With r2SCAN+rVV10, we obtain for the reaction Ge-H* + AsH3 → Ge-AsH2* + H2 on Ge(100)-(2×1), with one H on each dimer atom (1.28 nm² cell) a H-H separation at the saddle point (bond formed in the reaction) of 0.89 Å, an As–Ge separation at the saddle point for the bond that forms of 3.04 Å, a Ge–H separation at the saddle point for the bond that breaks of 1.94 Å, an As–H separation at the saddle point for the bond that breaks of 1.90 Å, a lower limit on the imaginary-mode wavenumber at the TS of 691 cm^-1 and a zero-point correction to the activation energy measured from the separated reactants of -0.03 eV.